When an added oxygen atom in amorphous Ru70Ta30 (in one cell, at the most stable site, with nearby atoms Ta 2.10, Ta 2.16, Ta 2.16, Ta 2.18, Ru 2.28 Å away) is calculated with r2SCAN meta-GGA (remark: a most stable site has a host atom moved to another place, and a lower one may have been missed; a learned potential made the glass), the q_Bader(O) is -1.27 e, the approximate partial atomic volume of oxygen is 5.3 Å^3 and the largest displacement magnitude among host atoms (on Ru) is 1.70 Å.
When polar orthorhombic Hf0.5Zr0.5O2 (space group 29) with cation-site La at 6.25% and compensating O vacancies on 1.56% of the O sublattice ((001) film at +2% biaxial strain, one quasi-random Hf15Zr15La2O63 cell) is calculated with r2SCAN+rVV10 (remark: not checked against measurements), the a-axis lattice constant is 5.387 Å, the b-axis length is 5.167 Å and the lattice constant c is 5.050 Å.
We ran B3LYP-D4/C-PCM on the aqueous cleavage of the Si-C bond of SiF3-CH3 (a cluster model of a low-k organosilicate) by HF (4 further explicit waters, etchant at 1 mol/L, associative path) (remark: this method missed its lab check) and found that its ΔG(lower → upper point) at T = 25 °C using the barrier-determining pair from ωB97M-V is 158.5 kJ mol⁻¹.
We ran r2SCAN+rVV10 on the antipolar Pbca phase of ZrO2 with Gd substituted on 6.25% of the cation sites and 1.56% of the O sites vacant for charge compensation (clamped to the polar phase's (001) plane at 0% biaxial strain, in its own lowest orientation, one quasi-random Zr30Gd2O63 cell) and found that its cell volume normalized per cation site is 33.98 Å^3 and its mean of the two in-plane normal stresses (positive in tension) is -1.0 GPa.
When Cl/PtSi(011), Si-terminated, axes b < a < c (1.58 nm² cell) is calculated with RPBE//rev-vdW-DF2 (remark: not checked against measurements; the surface itself rearranges; lies above a mixture of thinner and denser layers in rev-vdW-DF2), the average formation energy per adsorbate with respect to Cl2 gas, 8.9 adsorbates/nm² is -1.40 eV.
We ran HSE06-D3(BJ)//r2SCAN+rVV10 on MoCl5 adsorbed on a full inhibitor layer of acetylacetone (enol) (bound by Hacac + NH2* → C5H7O2* + NH3; 3.4 per nm²), less one molecule per cell, on amorphous Si3N4 with 4.3 NH2 and 4.3 NH per nm² (1.16 nm² cell) (remark: not checked against measurements; one patch of a glass that a learned potential made; the slab has a lower form) and found that its energy change on adsorption of the intact molecule (negative if bound) is -1.41 eV.
We ran scalar-relativistic Hartree-Fock on a single gas-phase pair of neutral Ru and Sn atoms (lowest electronic state found, relative to the separate atoms) (remark: not checked against measurements) and found that its interaction energy at a separation of 1.4 Å is 49.60 eV, its interaction energy at a separation of 1.5 Å is 33.20 eV, its interaction energy at a separation of 1.6 Å is 21.95 eV, its interaction energy at a separation of 1.8 Å is 9.192 eV, its interaction energy at a separation of 2 Å is 3.551 eV and its interaction energy at a separation of 2.2 Å is 1.077 eV.
We ran r2SCAN+rVV10 on magnesium-doped wurtzite ZnO (66.7% of cation sites) ((0001) film at 0% biaxial strain, one quasi-random Mg32Zn16O48 cell) and found that its mass per unit volume is 3.825 g/cm3, its effective polar optical phonon frequency in the plane normal to c is 486 1/cm and its ω_eff,∥ of the polar phonons (∥ c) is 431 1/cm.
When the (211) surface plane of elemental rhodium (Rh) (space group Fm-3m, No. 225) is calculated with r2SCAN+rVV10//rev-vdW-DF2 (remark: not checked against measurements), the surface formation energy is 3.03 J m-2.
We ran r2SCAN+rVV10 on an N atom (in C4H12NSi; bonded to H, C and Si; accepting an H bond from O) of the adsorbed product of the step O-H* + SiH2(NHtBu)2 → O-SiH2(NHtBu)* + tBuNH2 on hydroxylated α-Al2O3(0001) surface with 15.3 bridging OH groups per nm² (coverage 0.73 per nm²) (remark: the product may have lower forms) and found that its nitrogen–hydrogen bond length is 1.02 Å, its nitrogen–carbon bond length is 1.47 Å, its nitrogen–silicon bond length is 1.73 Å, its d(H···A) of the H-bond accepted from O is 1.76 Å and its height above the topmost non-hydrogen atom of the adsorbate-free surface is 2.4 Å.
We ran RPBE-D3//r2SCAN+rVV10 on WF6 adsorbed at the bare (-111) face of monoclinic ZrO2 (coverage 0.75 per nm², intact) (remark: not checked against measurements; at best metastable, as a reacted form is lower in r2SCAN+rVV10) and found that its electronic adsorption energy ΔE_ads, exothermic negative is -1.51 eV.
We ran rev-vdW-DF2//r2SCAN+rVV10 on the reaction [C6H15O3Si]* + Ru(PhEt)(Et-chd) → [C6H15O3Si]Ru(PhEt)* + Et-chd (Ru(PhEt)(Et-chd) = (1-ethyl-1,4-cyclohexadiene)(ethylbenzene)ruthenium) at a full inhibitor layer of trimethoxy(propyl)silane (bound by Si(nPr)(OMe)3 → SiC6H15O3* + ½ H2; 1.9 per nm²), less one molecule per cell, on pristine Ru(0001) (1.57 nm² cell) (remark: not checked against measurements) and found that its reaction energy from the separated reactants to the separated products is 2.31 eV.
We ran r2SCAN meta-GGA on a Hf atom (bonded to 7 O at 2.02 to 2.22 Å; 3.3 Å into the monoclinic HfO2(010) from the electrode's outer plane) in a stack of W(110)/m-HfO2(010)/W(110) (+5.6 O/nm²) (remark: one small model of the interface) and found that its Bader atomic charge QB(Hf) in the electronic ground state is 2.70 e and its number of electrons gained by the core-ionized atom in bands within ~1 eV of EF is 0.38.
We ran r2SCAN+rVV10//rev-vdW-DF2 on the reaction MoH2Cp2(g) + 4/3 (CH3)2NNH2(g) → Mo(s) + 2 cyclo[CH2CH2CH2CHCH](g) + 4/3 CH3NCH2(g) + 2/3 N2(g) (remark: this method missed its lab check, putting depositions too far uphill) and found that its electronic energy change of the reaction, ΔE is -1.34 eV, its ΔG_rxn (200 °C, each gas at 1 bar) is -2.73 eV, its ΔG_rxn (300 °C, each gas at 1 bar) is -3.02 eV and its ΔG_rxn (400 °C, each gas at 1 bar) is -3.30 eV.
We ran HSE06-D3(BJ)//r2SCAN+rVV10 on the reaction MoO2Cl2 → MoO2Cl* + Cl* (dissociative adsorption) on clean (110) surface of InAs (1.57 nm² cell) (remark: r2SCAN+rVV10 missed its lab check on barriers) and found that its activation energy from the adsorbed state is 0.22 eV, its ETS relative to separated reactants is -1.39 eV and its energy barrier of the reverse step is 0.53 eV.
We ran transition-state theory on PBE0-D3(BJ) on the gas-phase reaction SiH2(NMe2)2 + HF → SiH2F(NMe2) + HNMe2 (remark: not checked against measurements; the barrier from the reactants' complex may be much higher) and found that its log10 of the pseudo-first-order rate constant in s⁻¹ at 100 Pa of co-reactant and 200 °C is 2.0, its log10 of the pseudo-first-order rate constant in s⁻¹ at 100 Pa of co-reactant and 300 °C is 2.0 and its log10 of the pseudo-first-order rate constant in s⁻¹ at 100 Pa of co-reactant and 400 °C is 2.1.
When wurtzite GaN with Lu on 16.7% of the cation sites ((0001) film at +3% biaxial strain, one quasi-random Ga40Lu8N48 cell) is calculated with r2SCAN+rVV10 (remark: this method missed its lab check), the high-frequency dielectric constant perpendicular to the c axis is 5.86 and the high-frequency relative permittivity ε∞ along c is 5.87.
We ran r2SCAN on r2SCAN+rVV10 geometries on a C atom (in C2H5S; bonded to 2 H, C and S) of the adsorbed product of the step OH* + EtSH → SEt* + H2O on bixbyite-phase Y2O3(111) after hydroxylation, with 3.1 OH/nm² in bridging positions (coverage 0.52 per nm²) (remark: the product may have lower forms) and found that its Bader effective charge of carbon in the ground state is -0.03 e, its atoms-in-molecules (AIM) charge on C with the core vacancy present and its charge counted is -1.04 e and its core-hole-induced increase in the adsorbate's Bader electron count (overestimates CT) is 0.18.
We ran transition-state theory on rev-vdW-DF2//r2SCAN+rVV10 on the reaction Hf(NMe2)4 → C8H23HfN4* + H* (by C-H scission; Hf(NMe2)4 = tetrakis(dimethylamido)hafnium) at a full inhibitor layer of iodoethane (bound by EtI → C2H4* + I* + ½ H2; 2.7 per nm²) on pristine W(110) (1.48 nm² cell, gas at 10 Pa) (remark: not checked against measurements; the inhibitors move aside, over an unknown barrier; with estimated vibrations) and found that its kB T² d ln k/dT for the reaction from the adsorbed state at 250 °C is 1.07 eV, its log10[k(250 °C)/s⁻¹] for the adsorbed precursor state reacting is -1.8, its log10(k_−1/s⁻¹) for the reverse step at 250 °C is 7.5 and its log10 of the reactive sticking probability at 250 °C is -15.5.
We ran scalar-relativistic r2SCAN on an isolated pair of neutral Nb and Sb atoms (lowest electronic state found, spin-unrestricted) and found that its excess of α over β electrons at an interatomic distance of 0.35 Å is 2, its excess of α over β electrons at an interatomic distance of 0.4 Å is 2, its excess of α over β electrons at an interatomic distance of 0.45 Å is 2, its excess of α over β electrons at an interatomic distance of 0.5 Å is 6, its excess of α over β electrons at an interatomic distance of 0.6 Å is 0.00 and its excess of α over β electrons at an interatomic distance of 0.7 Å is 0.00.
We ran a collision-limit estimate on CCSD(T)//PBE0-D3(BJ) with Lindemann falloff on the gas-phase reaction cyclo[C(CH(CH3)2)CH2CH2CH(CH3)CH2CH] → cyclo[C(CH(CH3)2)CH2CH2CH(CH3)CHCH] + H (remark: not checked against measurements) and found that its common logarithm of an upper bound to k in s⁻¹ at 300 °C, N2 bath gas at 100 Pa is -15.0.
We ran ωB97X-D3(BJ) on gaseous TiCpH2⁺ (triplet, rearranged, cation of: (cyclopentadienyl)dihydridotitanium) and found that its Ti Hirshfeld charge is 0.65 e and its Hirshfeld ρs(Ti) is 1.82.
When Ru at the coincidence interface of Cu(111) with N-terminated WC-type TaN(0001) (substituting for Cu 0.8 Å from the interface plane, one solute atom per 0.66 nm², matched at 4:3 surface cells, rotated by 30°, TaN strained by -0.6% and -0.6%) is calculated with r2SCAN meta-GGA (remark: not checked against measurements; an idealized interface, with no sites tried inside the TaN), the impurity segregation energy with respect to the substitutional position in bulk Cu (negative = attractive) is -0.24 eV.
We ran r2SCAN+rVV10 on a substrate-free Hf0.5Zr0.5O2 film 8 cation layers thick, cut parallel to the (-111) plane of the monoclinic P21/c crystal (Hf and Zr in alternate planes, with 4 × (O replaced by 2 F) on each face per 44 Å² cell) (remark: not checked against measurements) and found that its ⟨q_Bader⟩ of cations in cation layer 1 (numbered from the higher-E_vac side) is 2.73 e, its ⟨q_Bader⟩ of cations in cation layer 2 (numbered from the higher-E_vac side) is 2.67 e, its ⟨q_Bader⟩ of cations in cation layer 3 (numbered from the higher-E_vac side) is 2.66 e, its ⟨q_Bader⟩ of cations in cation layer 4 (numbered from the higher-E_vac side) is 2.67 e, its ⟨q_Bader⟩ of cations in cation layer 5 (numbered from the higher-E_vac side) is 2.67 e and its ⟨q_Bader⟩ of cations in cation layer 6 (numbered from the higher-E_vac side) is 2.66 e.